- m-HfO2, osmium on the hafnium site, defect charge of -2: r2SCAN Bader charge of O (one atom 2.0 Å from the defect's centre) -1.21 e, Bader charge of O (mean over 2 atoms 2.1 Å from the defect's centre) -1.21 e, Bader charge of O (mean over 2 atoms 2.2 Å from the defect's centre) -1.31 e, Bader charge of O (one atom 2.3 Å from the defect's centre) -1.30 e, Bader charge of Hf (one atom 2.9 Å from the defect's centre) 2.57 e, Bader charge of O (one atom 2.9 Å from the defect's centre) -1.30 e
- ordered Hf0.5Zr0.5O2 in No. 7, gallium–lanthanum complex (Ga_Hf–La_Zr), defect with net charge -2 in the polar orthorhombic polymorph, (001) planes occupied alternately by hafnium and zirconium: r2SCAN Bader charge of O (one atom 3.2 Å from the defect's centre) -1.35 e, Bader charge of O (one atom 3.3 Å from the defect's centre) -1.29 e, Bader charge of O (one atom 3.4 Å from the defect's centre) -1.36 e, Bader charge of O (one atom 3.5 Å from the defect's centre) -1.31 e, Bader charge of O (one atom 3.6 Å from the defect's centre) -1.35 e, Bader charge of O (one atom 3.8 Å from the defect's centre) -1.32 e
- (0001)-oriented wurtzite-phase ZnO, surface-hydroxylated to 5.6 bridging OH groups/nm², O atom (in C9H21O3Ti; bonded to C and Ti; one of 2 alike) of the adsorbed product of the step O-H* + Ti(OiPr)4 → O-Ti(OiPr)3* + iPrOH, 0.92 nm⁻² coverage: r2SCAN on r2SCAN+rVV10 geometries (remark: the slab has an unscreened polarization field; the product may have lower forms) Bader charge of O (ground state) -1.18 e, Bader charge of O (with the core hole, counting its charge) -0.71 e, adsorbate's gain of Bader electrons with the core hole (which overstates the charge transfer) 0.22, range of the initial-state O 1s shifts over the like atoms (highest less lowest) 0.06 eV
- GaN(10-10) (clean surface), O atom (bonded to C) of intact adsorbed CoCp(CO)2, 1.01 nm⁻² coverage: r2SCAN on r2SCAN+rVV10 geometries Bader charge of O (ground state) -1.21 e, Bader charge of O (with the core hole, counting its charge) -0.74 e, adsorbate's gain of Bader electrons with the core hole (which overstates the charge transfer) 0.32
- amorphous Ta2O5 sandwiched between TiN(001) electrodes with 5.2 additional O atoms/nm², added O atom (bonded to 2 Ti at 1.81 to 1.82 Å with an angle of 102°; 1.8 Å into the amorphous Ta2O5 from the electrode's outer plane) at interstitial O (1.8 Å into the amorphous Ta2O5 from the electrode's outer plane) in a stack: r2SCAN (remark: one small model of the interface; includes a wider rearrangement of the stack; atoms move off their sites) Bader charge of O (ground state) -1.04 e, gain of electrons on the atom with a core hole (in the bands within about 1 eV of the Fermi level) 0.01
- monoclinic ZrO2, aluminum–carbon complex (Al_Zr–C_O), +1 charge state, on the oxygen site with 3 zirconium neighbors between 2.05 and 2.16 Å: r2SCAN Bader charge of O (mean over 2 atoms 3.1 Å from the defect's centre) -1.31 e, Bader charge of Zr (one atom 3.3 Å from the defect's centre) 2.62 e, Bader charge of O (mean over 2 atoms 3.4 Å from the defect's centre) -1.33 e, Bader charge of O (one atom 3.5 Å from the defect's centre) -1.38 e, Bader charge of Zr (mean over 2 atoms 3.7 Å from the defect's centre) 2.67 e, Bader charge of O (one atom 4.3 Å from the defect's centre) -1.31 e
- rhombohedral perovskite LaAlO3, vacancy–hydrogen complex (Vac_Al–H_i), defect charge of -2: r2SCAN Bader charge of O (one atom 1.4 Å from the defect's centre) -1.49 e, Bader charge of O (mean over 2 atoms 2.0 Å from the defect's centre) -1.46 e, Bader charge of O (mean over 2 atoms 2.1 Å from the defect's centre) -1.46 e, Bader charge of O (one atom 2.5 Å from the defect's centre) -1.45 e, Bader charge of La (mean over 4 atoms 3.0 Å from the defect's centre) 2.14 e, Bader charge of Al (one atom 3.3 Å from the defect's centre) 2.52 e
- clean diamond(100)-(2×1) surface with symmetric dimers, O atom (in OH; bonded to H, and to C of the surface) of reacted H2O (split into OH (on C) and H (on C)), 0.99 nm⁻² coverage: r2SCAN on r2SCAN+rVV10 geometries (remark: other products may be lower) Bader charge of O (ground state) -1.20 e, Bader charge of O (with the core hole, counting its charge) -0.76 e, adsorbate's gain of Bader electrons with the core hole (which overstates the charge transfer) 0.34
- bixbyite In2O3 in Ia-3, Mg on In's site next to Ti on In's site, charge 0, on the In site with 6 O at 2.18 Å and the In site with 6 O at 2.13 to 2.23 Å: r2SCAN Bader charge of O (one atom 1.3 Å from the defect's centre) -1.32 e, Bader charge of O (one atom 1.4 Å from the defect's centre) -1.26 e, Bader charge of O (one atom 2.5 Å from the defect's centre) -1.33 e, Bader charge of O (one atom 2.7 Å from the defect's centre) -1.26 e, Bader charge of O (mean over 2 atoms 2.8 Å from the defect's centre) -1.31 e, Bader charge of In (one atom 2.8 Å from the defect's centre) 1.93 e
- La2O3(0001) (hexagonal, hydroxylated, 10.0 OH/nm²), surface O atom (bonded to 4 La; 3.1 Å below the adsorbate-free surface's top heavy atom) beside intact adsorbed HCOOH, 0.83 nm⁻² coverage: r2SCAN on r2SCAN+rVV10 geometries (remark: one of several forms of this termination; the surface is metastable, as it has a lower form; at best metastable, as a reacted form is lower; a bond of the surface opens) Bader charge of O (ground state) -1.40 e
- cubic Sc2O3, magnesium–magnesium complex (Mg_Sc–Mg_Sc), q = 0, sites: Sc (6 O at 2.08–2.16 Å) and Sc (6 O at 2.12 Å): r2SCAN Bader charge of O (one atom 1.0 Å from the defect's centre) -0.82 e, Bader charge of O (one atom 1.9 Å from the defect's centre) -0.83 e, Bader charge of O (mean over 2 atoms 2.5 Å from the defect's centre) -1.41 e, Bader charge of O (mean over 2 atoms 2.8 Å from the defect's centre) -1.42 e, Bader charge of O (one atom 2.9 Å from the defect's centre) -1.39 e, Bader charge of O (one atom 3.1 Å from the defect's centre) -1.41 e
- β-Ga2O3, calcium–lithium complex (Ca_Ga–Li_i), 0 charge state, on the gallium site with 6 oxygen neighbors between 1.94 and 2.07 Å: r2SCAN Bader charge of O (one atom 4.4 Å from the defect's centre) -1.32 e
- (101)-oriented α-cristobalite SiO2 with 4.9 × 10¹⁴ surface OCH3 groups/cm², O atom (in CO; bonded to C) of reacted CO (turned into C2H3O (with CH3 from the slab, on O)), 0.61 nm⁻² coverage: r2SCAN on r2SCAN+rVV10 geometries (remark: other products may be lower) Bader charge of O (ground state) -1.18 e, Bader charge of O (with the core hole, counting its charge) -0.66 e, adsorbate's gain of Bader electrons with the core hole (which overstates the charge transfer) 0.56
- α-SnO in No. 129, fluorine–vacancy complex (F_O–Vac_Sn), charge -1, atom: O with 3 Sn at 2.10 to 2.12 Å, 2.4 Å from the defect: r2SCAN Bader charge of O (ground state) -1.28 e, change in the Bader charge of O (from the perfect crystal) 0.04 e
- cubic Y2O3 in Ia-3, Zr on Y's site next to interstitial O, charge -1, on the Y site with 6 O at 2.25 to 2.33 Å: r2SCAN Bader charge of O (one atom 1.0 Å from the defect's centre) -1.36 e, Bader charge of O (mean over 3 atoms 2.1 Å from the defect's centre) -1.42 e, Bader charge of O (one atom 2.8 Å from the defect's centre) -1.45 e, Bader charge of Y (mean over 3 atoms 2.8 Å from the defect's centre) 2.22 e, Bader charge of O (one atom 3.0 Å from the defect's centre) -1.45 e, Bader charge of O (one atom 3.3 Å from the defect's centre) -1.45 e
- α-Al2O3 in No. 167, calcium–vacancy complex (Ca_Al–Vac_O), defect charge of -1: r2SCAN (remark: the vacancy's electrons may be shared out unevenly) Bader charge of O (one atom 2.8 Å from the defect's centre) -1.69 e, Bader charge of O (one atom 2.9 Å from the defect's centre) -1.68 e, Bader charge of O (mean over 2 atoms 3.1 Å from the defect's centre) -1.67 e, Bader charge of O (mean over 2 atoms 3.3 Å from the defect's centre) -1.71 e, Bader charge of Al (one atom 3.3 Å from the defect's centre) 2.51 e, Bader charge of O (one atom 4.9 Å from the defect's centre) -1.67 e
- Ir(111)-(2×2)-O (θ = 1/4, fcc sites), O atom (bonded to C and Ti) of intact adsorbed Ti(OMe)4, 0.98 nm⁻² coverage: r2SCAN on r2SCAN+rVV10 geometries (remark: a bond of the surface opens) Bader charge of O (ground state) -1.14 e, Bader charge of O (with the core hole, counting its charge) -0.69 e, adsorbate's gain of Bader electrons with the core hole (which overstates the charge transfer) 0.61
- hydroxylated anatase TiO2(001) surface (4.7 terminal OH/nm²), surface O atom (bonded to Ti, and to Ti of the adsorbate; 0.3 Å above the adsorbate-free surface's top heavy atom) beside the adsorbed product of the step O-Ti(OEt)3* + H2O → O-Ti(OH)(OEt)2* + EtOH (earlier: Ti(OEt)4 monomer binds at O-H and loses OEt as EtOH), 0.78 nm⁻² coverage: r2SCAN on r2SCAN+rVV10 geometries (remark: the real surface's full reconstruction is left out; the product may have lower forms) Bader charge of O (ground state) -1.06 e, Bader charge of O (with the core hole, counting its charge) -0.69 e
- non-crystalline HfO2 confined between the (001) faces of two Ti3AlC electrodes, O atom (bonded to 1 Al at 1.79 Å and 2 Hf at 2.03 to 2.11 Å; bonded to the added Al; 4.4 Å into the amorphous HfO2 from the electrode's outer plane) at Al on Hf's site (2.9 Å into the amorphous HfO2 from the electrode's outer plane) in a stack: r2SCAN (remark: one small model of the interface; includes a wider rearrangement of the stack; the stack's own moments are left out) Bader charge of O (ground state) -1.49 e
- zircon (ZrSiO4), yttrium–vacancy complex (Y_Zr–Vac_O), charge +1, atom: O with 2 Si at 1.65 to 1.75 Å and 1 Zr at 2.33 Å, 4.2 Å from the defect: r2SCAN Bader charge of O (ground state) -1.61 e, change in the Bader charge of O (from the perfect crystal) -0.13 e
- adsorbate-free Ta(110), O atom (in C5MoO5; bonded to C; one of 2 alike) of the adsorbed product of the step Mo(CO)6 → Mo(CO)5* + CO*, 0.81 nm⁻² coverage: r2SCAN on r2SCAN+rVV10 geometries (remark: the product may have lower forms) Bader charge of O (ground state) -1.13 e, range of the initial-state O 1s shifts over the like atoms (highest less lowest) 0.28 eV
- Ge in No. 194, O-on-Ge substitutional defect at the (0001)-plane I3 (T2) SF, defect charge of 0: r2SCAN (VASP) Bader charge of O (on the site nearest the fault plane) -1.2 e, shortest O-Ge distance (on the site nearest the fault plane) 1.857 Å, displacement of O off its site (on the site nearest the fault plane) 0.95 Å, Bader charge of O (far from the fault) -1.2 e, shortest O-Ge distance (far from the fault) 1.858 Å, displacement of O off its site (far from the fault) 0.92 Å
- clean β-Si3N4(0001) slab, O atom (bonded to C; O-C 1.14 Å; one of 2 alike) of intact adsorbed dicobalt hexacarbonyl tert-butylacetylene, 0.67 nm⁻² coverage: r2SCAN on r2SCAN+rVV10 geometries (remark: the surface is metastable, as it has a lower form; partly dissociated, with a bond stretched by over 18%; at best metastable, as a reacted form is lower; a bond of the surface opens) Bader charge of O (ground state) -1.11 e
- tetragonal SrTiO3 in No. 140, aluminum–magnesium complex (Al_Ti–Mg_Ti), defect charge of -1: r2SCAN Bader charge of O (one atom 2.8 Å from the defect's centre, the higher in value of 2 sorts there) -1.36 e, Bader charge of Sr (one atom 3.0 Å from the defect's centre) 1.62 e, Bader charge of O (one atom 3.0 Å from the defect's centre) -1.33 e, Bader charge of O (one atom 3.9 Å from the defect's centre) -1.47 e, Bader charge of O (one atom 4.1 Å from the defect's centre) -1.35 e, Bader charge of Ti (one atom 4.4 Å from the defect's centre) 2.28 e
- GaAs(110) (clean surface), O atom (bonded to Ru) of intact adsorbed RuO4, 0.74 nm⁻² coverage: r2SCAN on r2SCAN+rVV10 geometries (remark: partly dissociated, with a bond stretched by over 18%; a bond of the surface opens; less sure, as electrons probably drifted into a level that the hole pulls down) Bader charge of O (with the core hole, counting its charge) -0.40 e, adsorbate's gain of Bader electrons with the core hole (which overstates the charge transfer) 0.75